Simulation summary

Formula  Space group  Theory  Remark  Energy difference ΔE with respect to the C2221 phase [meV atom⁻¹]
stishovite (SiO2)  P42/mnm  r2SCAN  doubtful: it includes the strain energy of another functional's geometry  133.9